TaN [P6̄2m], S trapped at a vacancy of Ta, lowest-energy Ta site, S coordinated by 1 Ta and 3 N; r2SCAN+rVV10 on rescaled r2SCAN geometries (remark: not checked against measurements; the small cell strains the interstitial, raising its energy; includes the vacancy's move to another kind of site); binding energy E_b between the vacancy and the S interstitial (zero-point vibrations omitted, positive if binding is favourable) 2.31 eV; S–vacancy binding energy (relative to interstitial S, positive for attraction, with r2SCAN ZPE correction) 2.35 eV